DFT results

Formula, Symmetry, Case, experiment, Functional, Remark, Result
CaB₂S₄, #60, at 300 K, -, DFT-r2SCAN, -, lattice thermal conductivity (a) 0.93 W/(m K); lattice thermal conductivity (b) 3.2 W/(m K); lattice thermal conductivity (c) 0.83 W/(m K)
RbAu(SeO₄)₂, #12, at 300 K, -, DFT-r2SCAN, -, median free path (heat carriers) 3.5 nm; median lifetime (heat carriers) 2.0 ps
Mg₃IrSn₃, #194, -, -, DFT-r2SCAN, -, quadrupole coupling size (Ir) 109 MHz; highest NQR line (Ir) 54.3 MHz
tetragonal perovskite BaTiO₃, -, La on the Ba site (La_Ba), -, r²SCAN with HSE06 band edges, "further charges may be stable; By its imaginary polar vibration the perfect crystal would distort at 0 K, and these numbers are for the undistorted form", transition level above valence band (+1/0) 3.31 eV
Fe₄Pd₁₅Zn, #123, -, -, r²SCAN+SOC, -, magnetic anisotropy constant -0.18 MJ/m³; magnetic anisotropy energy -0.083 meV per magnetic atom
Sr₂Pd₃P₃, #71, -, -, r²SCAN+SOC, "The undoped crystal's own electrons and holes change the coefficient by 10 μV/K or more up to 10²¹ per cm³ at 300 K, up to 10²¹ at 600 K and up to 10²¹ at 900 K, and the second set's often at heavier doping and lower temperature too. Those values, of which some even have their sign reversed, hang on the overlap, and on giving electrons and holes the same relaxation time. r2SCAN can close a real gap", undoped Seebeck coefficient (300 K) 0 μV/K; undoped Seebeck coefficient (600 K) -1 μV/K
CsRbAuF₆, #8, Mössbauer signal from 197Au nuclei, -, DFT-r2SCAN, -, quadrupole splitting (Au) -2.76 mm/s; field gradient Vzz (Au) -26.0 ×10²¹ V/m²; field gradient's asymmetry (Au) 0.07
aktashite (Cu₆Hg₃As₄S₁₂), -, "N on the S site (N_S), site 9b at 0.11 0.34 0.72", -, DFT-HSE06, -, transition level above valence band (0/-1) 0.04 eV; transition level below conduction band (0/-1) 1.21 eV
alpha-FeP₄, -, "P vacancy (V_P), site 4e at 0.35 0.11 0.15", -, DFT-HSE06, further charges may be stable, transition level above valence band (+1/0) 0.79 eV; transition level below conduction band (+1/0) 1.26 eV; transition level above valence band (0/-1) 0.98 eV; transition level below conduction band (0/-1) 1.07 eV
low-cristobalite AlPO₄, -, -, -, DFT-r2SCAN, signs depend on the cell's orientation, Pockels coefficient (r41) -0.30 pm/V; Pockels coefficient (r52) -0.20 pm/V; Pockels coefficient (r63) -0.04 pm/V
single-layer MoSSe (S side down) in contact with Ag(100), -, -, -, r²SCAN+rVV10, -, change of vacuum level on adding the sheet -0.216 eV
TlAgHgBr₄, #11, -, -, r²SCAN+rVV10, -, quadrupole coupling size (Hg) 308 MHz; highest NQR line (Hg) 168 MHz
NaCl-type YSb, -, -, formation enthalpy -53 kcal/mol (NaCl type), revTPSS, -, formation energy -1.27 eV/atom
Ag₂Au₂Zn₃, #12, -, -, DFT-r2SCAN, -, field gradient Vzz (Au) 4.09 ×10²¹ V/m²; field gradient's asymmetry (Au) 0.84; quadrupole coupling size (Au) 54.1 MHz; highest NQR line (Au) 30.1 MHz
Pd₂PtAl, #140, -, -, DFT-r2SCAN, -, field gradient Vzz (Pt) -12.0 ×10²¹ V/m²; field gradient's asymmetry (Pt) 0.00
Na₂CeVO₄, #10, -, -, r²SCAN+SOC, -, magnetic anisotropy constant 0.53 MJ/m³; magnetic anisotropy energy 0.34 meV per magnetic atom